Simulation summary

Task: estimate the DFT-PBEsol result for Al diffusion along the coincidence interface of Cu(111) with bcc Ta(110) (14:10 coincidence cell, rotation angle 10.2°, Ta strained by 3.1% and -2.7%) (remark: the same calculation in r2SCAN missed its lab check; an idealized interface; may depend on the cell's width).
Answer: migration barrier of the pair of substitutional Al and a vacancy on Cu sites (along [-101]) 1.08 eV and migration barrier of the pair of substitutional Al and a vacancy on Cu sites (along [1-21]) 1.08 eV